Calculated properties

1. A15 V3Pt, (111) surface plane: r2SCAN electron work function 4.06 eV